Computed values

Formula; Space group; Case; Theory; Remark; Result
SrRh₆SiAs₃; P6̄m2; neutral native Rh interstitial, 33-atom host supercell; mBEEF; -; density of states N(E) averaged over approximately EF ± 0.4 eV 0.407 states/eV per atom
Ba3Ga2Si2; C2/m; In substituting for Si, 1 in 10; DFT-PBEsol; doubtful: it relaxed to a cell whose proportions differ from the given one's by over 8%; density of states N(E) averaged over approximately EF ± 0.4 eV 0.552 states/eV per atom
Hf₃MnN; Cmcm; neutral vacant N site, 30-atom host supercell; DFT-r2SCAN; -; density of states N(E) averaged over approximately EF ± 0.4 eV 0.759 states/eV per atom
FeCo2Ga; Fm-3m; Cr substituting for Fe, 25% Cr; MS-PBEl; -; "density of states N(E) averaged over approximately EF ± 0.4 eV 0.419 states/eV per atom; spin polarisation near the Fermi level 37.62 %; total spin magnetic moment of the cell 18.02 μB; largest single-site spin moment (m_max) 2.786 μB"
RhPt₄Pd₇; P3̄m1; -; DFT-r2SCAN; -; density of states N(E) averaged over approximately EF ± 0.4 eV 1.599 states/eV per atom
Pd₃Al; P4/mbm; neutral vacant Al site, 32-atom host supercell; DFT-PBEsol; -; density of states N(E) averaged over approximately EF ± 0.4 eV 0.750 states/eV per atom
Sc8P3S4O; R-3m; -; rev-vdW-DF2; -; density of states N(E) averaged over approximately EF ± 0.4 eV 0.408 states/eV per atom
Mg₁₅Y; P6̄m2; Cu-for-Mg substitution (site 1 of 5), 1/45 substitution; DFT-r2SCAN; -; density of states N(E) averaged over approximately EF ± 0.4 eV 0.440 states/eV per atom
Ti₃Pd₅; P4/mmm; Ni-for-Ti substitution (next to 9 Pd and 5 Ti), 1/12 substitution; DFT-HSE06; -; density of states N(E) averaged over approximately EF ± 0.4 eV 0.452 states/eV per atom
Zr₃IrN; Cmcm; Nb-for-Zr substitution (15-fold site), 1/18 substitution; SG4; -; density of states N(E) averaged over approximately EF ± 0.4 eV 0.598 states/eV per atom
CaCuIn; P31m; neutral Cu vacancy (next to 3 Ca and 6 In), 27-atom cell; r²SCAN-L; -; density of states N(E) averaged over approximately EF ± 0.4 eV 0.559 states/eV per atom
CoPdP; P4/nmm; Ni-for-Co substitution, 1/8 substitution; r²SCAN+rVV10; -; density of states N(E) averaged over approximately EF ± 0.4 eV 0.328 states/eV per atom
Y4InSe2S; I4/mmm; -; WC; -; density of states N(E) averaged over approximately EF ± 0.4 eV 0.309 states/eV per atom
Cr₄Ga; I4/m; vanadium-for-Cr substitution, 8.33% V substitution; HISS; doubtful: the average over energy may be far from the value at the Fermi level itself, and can even change the other way; density of states N(E) averaged over approximately EF ± 0.4 eV 0.368 states/eV per atom
AuCu2Sn3; P-3m1; neutral Au interstitial, 36-atom cell; DFT-r2SCAN; -; density of states N(E) averaged over approximately EF ± 0.4 eV 0.296 states/eV per atom
A15 Mo₃Ge; -; -; DFT-PBEsol; -; density of states N(E) averaged over approximately EF ± 0.4 eV 0.502 states/eV per atom